Computed values

crystal	space group	case	method	remark	result
CoSb2-type iridium pernitride	-	hole transport	HSE06 + SOC	-	(S²σ/τ)_max at T = 300 K 22 ×10¹⁰ W/(m K² s); (S²σ/τ)_max at T = 600 K 59 ×10¹⁰ W/(m K² s); (S²σ/τ)_max at T = 900 K 97 ×10¹⁰ W/(m K² s)
HgBaS2	Pmc21	hole transport	HSE06 + SOC	-	(S²σ/τ)_max at T = 300 K 5.3 ×10¹⁰ W/(m K² s); (S²σ/τ)_max at T = 600 K 14 ×10¹⁰ W/(m K² s); (S²σ/τ)_max at T = 900 K 22 ×10¹⁰ W/(m K² s)
Bi2Se2S	Immm	hole transport	r2SCAN + SOC	The undoped crystal's own electrons and holes change the coefficient by 10 μV/K or more up to 10¹⁹ per cm³ at 300 K, up to 10²⁰ at 600 K and up to 10²⁰ at 900 K, and the second set's often at heavier doping and lower temperature too. Those values, of which some even have their sign reversed, hang on the gap, and on giving electrons and holes the same relaxation time. r2SCAN usually makes a gap too narrow. HSE06 gives these bands a gap of 0.10 eV	(S²σ/τ)_max at T = 300 K 21 ×10¹⁰ W/(m K² s); (S²σ/τ)_max at T = 600 K 55 ×10¹⁰ W/(m K² s); (S²σ/τ)_max at T = 900 K 76 ×10¹⁰ W/(m K² s)
BiAsSe3	P21/m	electrons	HSE06 + SOC	-	(S²σ/τ)_max at T = 300 K 5.7 ×10¹⁰ W/(m K² s); (S²σ/τ)_max at T = 600 K 14 ×10¹⁰ W/(m K² s); (S²σ/τ)_max at T = 900 K 23 ×10¹⁰ W/(m K² s)
LaSiO3F	P-62c	holes	HSE06 + SOC	-	(S²σ/τ)_max at T = 300 K 14 ×10¹⁰ W/(m K² s); (S²σ/τ)_max at T = 600 K 28 ×10¹⁰ W/(m K² s); (S²σ/τ)_max at T = 900 K 30 ×10¹⁰ W/(m K² s)
BaZn2Sb2	Pnma	holes	HSE06 + SOC	-	peak τ-scaled power factor σS²/τ at 300 K under the constraint abs(S) ≥ 100 μV K⁻¹ 2.1 ×10¹⁰ W/(m K² s); peak τ-scaled power factor σS²/τ at 600 K under the constraint abs(S) ≥ 100 μV K⁻¹ 7.9 ×10¹⁰ W/(m K² s); peak τ-scaled power factor σS²/τ at 900 K under the constraint abs(S) ≥ 100 μV K⁻¹ 19 ×10¹⁰ W/(m K² s)
CdMgSi2As4	I-4	hole transport	HSE06 + SOC	-	(S²σ/τ)_max at T = 300 K 17 ×10¹⁰ W/(m K² s); (S²σ/τ)_max at T = 600 K 44 ×10¹⁰ W/(m K² s); (S²σ/τ)_max at T = 900 K 63 ×10¹⁰ W/(m K² s)
TeSe3O	P1	CB electrons	r2SCAN + SOC	The undoped crystal's own electrons and holes change the coefficient by 10 μV/K or more up to 10¹⁸ per cm³ at 900 K, and the second set's often at heavier doping and lower temperature too. Those values hang on the gap, and on giving electrons and holes the same relaxation time. r2SCAN usually makes a gap too narrow. HSE06 gives these bands a gap of 1.70 eV	(S²σ/τ)_max at T = 300 K 9.4 ×10¹⁰ W/(m K² s); (S²σ/τ)_max at T = 600 K 18 ×10¹⁰ W/(m K² s); (S²σ/τ)_max at T = 900 K 21 ×10¹⁰ W/(m K² s)
Ca2Ba2Sb2O	I4/mmm	hole transport	r2SCAN + SOC	The undoped crystal's own electrons and holes change the coefficient by 10 μV/K or more up to 10¹⁸ per cm³ at 600 K and up to 10¹⁹ at 900 K, and the second set's often at heavier doping and lower temperature too. Those values hang on the gap, and on giving electrons and holes the same relaxation time. r2SCAN usually makes a gap too narrow. HSE06 gives these bands a gap of 0.72 eV	(S²σ/τ)_max at T = 300 K 3.8 ×10¹⁰ W/(m K² s); (S²σ/τ)_max at T = 600 K 8.9 ×10¹⁰ W/(m K² s); (S²σ/τ)_max at T = 900 K 14 ×10¹⁰ W/(m K² s)
SrCaAs2	P-62m	holes	HSE06 + SOC	-	peak τ-scaled power factor σS²/τ at 300 K under the constraint abs(S) ≥ 100 μV K⁻¹ 2.9 ×10¹⁰ W/(m K² s); peak τ-scaled power factor σS²/τ at 600 K under the constraint abs(S) ≥ 100 μV K⁻¹ 12 ×10¹⁰ W/(m K² s)
MgBF5	C2/c	CB electrons	r2SCAN + SOC	-	(S²σ/τ)_max at T = 300 K 3.3 ×10¹⁰ W/(m K² s); (S²σ/τ)_max at T = 600 K 9.3 ×10¹⁰ W/(m K² s); (S²σ/τ)_max at T = 900 K 17 ×10¹⁰ W/(m K² s)
K2NiF4-type barium orthoplumbate	-	CB electrons	HSE06 + SOC	-	(S²σ/τ)_max at T = 300 K 2.6 ×10¹⁰ W/(m K² s); (S²σ/τ)_max at T = 600 K 7.3 ×10¹⁰ W/(m K² s); (S²σ/τ)_max at T = 900 K 14 ×10¹⁰ W/(m K² s)